Simulation summary

With HSE06, we obtain for tetragonal WPt2Ni (I4/mmm) (remark: doubtful: it includes the strain energy of another functional's geometry) a formation energy of -0.26 eV/atom.
With BEEF-vdW, we obtain for orthorhombic Sc2Co4MgZn (Amm2) a formation energy of -0.14 eV/atom.